Calculated properties

the study of adsorption in HSE06+D4 (starting from r2SCAN+rVV10's structures) run on Hf2Ir2SnTe [P-4m2], (112) surface finished: ΔE_C* (HSE06+D4) = 3.20 eV
the study of adsorption in HSE06+D4 (starting from r2SCAN+rVV10's structures) run on ThRh2As [P21/c, monoclinic], (1 0 -1) face finished: ΔE_C* (HSE06+D4) = 2.11 eV
the study of adsorption in HSE06+D4 (starting from r2SCAN's structures) run on RuIr2Sn7 [I4/mmm, tetragonal], (2 1 1) face finished: ΔE_C* (HSE06+D4) = 3.52 eV, E_ads of CH3 (HSE06+D4) = 0.42 eV, ΔΔE_ads(C − CH3) with the D4-corrected HSE06 hybrid functional = 3.09 eV
the study of adsorption in HSE06+D4 (starting from r2SCAN's structures) run on RuIr2Zn9 [I4/mmm], (1112) surface finished: ΔE_C* (HSE06+D4) = 2.63 eV, E_ads of CH3 (HSE06+D4) = 0.53 eV, ΔΔE_ads(C − CH3) with the D4-corrected HSE06 hybrid functional = 2.11 eV
the study of adsorption in HSE06+D4 (starting from r2SCAN's structures) run on Sc3Mg2Mo6In4C6 [P-3c1, trigonal], (0001) face finished: ΔE_C* (HSE06+D4) = 4.04 eV, ΔE_O* (HSE06+D4) = 0.11 eV, difference in adsorption energies ΔE_ads(C) − ΔE_ads(O) from D4-corrected HSE06 = 3.93 eV
the study of adsorption in HSE06+D4 (starting from r2SCAN's structures) run on Mg4Zr4Ta2Mo6In2C9 [C2/m], (001) surface finished: ΔE_C* (HSE06+D4) = 4.19 eV, ΔE_O* (HSE06+D4) = -0.68 eV, difference in adsorption energies ΔE_ads(C) − ΔE_ads(O) from D4-corrected HSE06 = 4.86 eV